Computed values

- CaPd$_{2}$Zn$_{2}$ (space group I4/mmm, no. 139): r2SCAN (remark: without LO-TO splitting) highest-frequency Γ mode without LO–TO splitting 192 cm-1
- Y$_{3}$RuZn$_{2}$ (space group P4/mmm, no. 123): PET-OMat-S (machine-learned potential) (remark: without LO-TO splitting) highest-frequency Γ mode without LO–TO splitting 190 cm-1
- silver thioaluminate (space group P3m1, no. 156), (10-10) biaxial strain, ε = +1%: HSE06 (remark: without LO-TO splitting) highest-frequency Γ mode without LO–TO splitting 444 cm-1
- PdPb$_{2}$ (space group I4/mcm, no. 140), using the PdIn$_{2}$ cell parameters: PBEsol (remark: without LO-TO splitting) highest-frequency Γ mode without LO–TO splitting 206 cm-1
- Na$_{4}$BaP$_{2}$ (space group R-3m, no. 166), using the Na$_{4}$RaP$_{2}$ cell parameters: PBEsol (remark: without LO-TO splitting) highest-frequency Γ mode without LO–TO splitting 238 cm-1
- YScO$_{4}$ (space group Cm, no. 8), pressure: 3 GPa: PET-OMAD-S (machine-learned potential) (remark: without LO-TO splitting) highest-frequency Γ mode without LO–TO splitting 907 cm-1
- ω-columbium: HSEsol (remark: without LO-TO splitting) highest-frequency Γ mode without LO–TO splitting 208 cm-1
- Rh2CuAl (space group Fm-3m): HISS (remark: without LO-TO splitting) highest-frequency Γ mode without LO–TO splitting 307 cm-1
- Ti$_{3}$IrRhIn$_{3}$ (space group P-6, no. 174): PET-MAD-S 1.6 (machine-learned potential) (remark: without LO-TO splitting) highest-frequency Γ mode without LO–TO splitting 277 cm-1
- TiWVC3 (space group P3m1), +1% biaxial strain in the (10-10) plane, other dimensions held: PBEsol (remark: without LO-TO splitting) highest-frequency Γ mode without LO–TO splitting 670 cm-1
- Cs$_{2}$H$_{6}$GeO$_{6}$ (space group R-3, no. 148): r2SCAN (remark: without LO-TO splitting) highest-frequency Γ mode without LO–TO splitting 3733 cm-1
- ZnY$_{3}$N (space group Pmmm, no. 47): LDA (remark: without LO-TO splitting) highest-frequency Γ mode without LO–TO splitting 466 cm-1
- PbZn3Te4 (space group R3m), on the lattice of HgZn3Te4: r2SCAN (remark: without LO-TO splitting) highest-frequency Γ mode without LO–TO splitting 203 cm-1
- ScRhCuAu (space group Pmmm, no. 47): PET-MAD-S 1.6 (machine-learned potential) (remark: without LO-TO splitting) highest-frequency Γ mode without LO–TO splitting 239 cm-1
- defect chalcopyrite zinc aluminum selenide: PBEsol (remark: without LO-TO splitting) highest-frequency Γ mode without LO–TO splitting 373 cm-1
- SnTaNbO6 (space group Cm), -1% biaxial strain in the (001) plane: SevenNet-l3i5 (machine-learned potential) (remark: without LO-TO splitting) highest-frequency Γ mode without LO–TO splitting 800 cm-1
- BaAuSi$_{2}$P$_{3}$ (space group P2$_{1}$/m, no. 11): r2SCAN (remark: without LO-TO splitting) highest-frequency Γ mode without LO–TO splitting 499 cm-1
- FeB-type hafnium monoboride (space group Pnma, no. 62): PET-OMAD-S (machine-learned potential) (remark: without LO-TO splitting) highest-frequency Γ mode without LO–TO splitting 642 cm-1
- SrTiSi$_{2}$O$_{7}$ (space group Cmcm, no. 63), [001] axis strained by +1.5%, remaining dimensions unchanged: PBEsol (remark: without LO-TO splitting) highest-frequency Γ mode without LO–TO splitting 1218 cm-1
- Ga$_{2}$Al$_{2}$As$_{3}$Sb (space group Cmm2, no. 35): MACE-MPA-0 (machine-learned potential) (remark: without LO-TO splitting) highest-frequency Γ mode without LO–TO splitting 318 cm-1
- In2Ga3BSb6 (space group Pmm2): PBEsol (remark: without LO-TO splitting) highest-frequency Γ mode without LO–TO splitting 445 cm-1
- PbZn$_{3}$Se$_{3}$Te (space group R3m, no. 160), using the CdZn$_{3}$Se$_{3}$Te cell parameters: r2SCAN (remark: without LO-TO splitting) highest-frequency Γ mode without LO–TO splitting 249 cm-1
- TaWNiCu (space group Pmmm, no. 47): PET-OMat-S (machine-learned potential) (remark: without LO-TO splitting) highest-frequency Γ mode without LO–TO splitting 226 cm-1
- Zr$_{6}$WPt (space group I4/mmm, no. 139), ε_[110] = -2.4%, uniaxial: HSE06 (remark: without LO-TO splitting) highest-frequency Γ mode without LO–TO splitting 209 cm-1